r2SCAN run on orthorhombic FeZnGe (iron zinc germanide) in #47 finished: density of states at the Fermi energy = 0.35 per eV per atom
HSE06 run on triclinic Rb2CuCoBr6 (rubidium copper cobalt bromide) in #2 finished: max. abs. magnetic moment per Co atom (within atomic spheres) = 2.62 μ_B, max. abs. magnetic moment per Cu atom (within atomic spheres) = 0.51 μ_B